The (102) surface of TlSn2Br5 [I4/mcm] (ending in Sn over Br, from the bulk band edges) was studied in r2SCAN+rVV10, where its electron affinity equals 3.7 eV.